First-principles data

## Co3Ni3GeSi2 [Pm]
MACE-MPA-0 (machine-learned potential) results
remark: without LO-TO splitting
top zone-centre optical mode: 433 cm-1

## hexagonal YGa₂ [P6/mmm, hexagonal], -1.5% [0001] uniaxial strain
DFT (PBEsol) results
remark: doubtful: two programs disagree under PBEsol
lowest ω_opt(Γ) (< 0 if imaginary): 43.97 cm-1

## orthorhombic Pb₂HfTiO₆ [Pmm2, orthorhombic], -1.6% biaxial strain parallel to (001)
DFT (PBE) results
remark: without LO-TO splitting
top zone-centre optical mode: 726 cm-1

## Sn3S5Se [P3m1]
optB88-vdW results
electron band mass: 0.36 m₀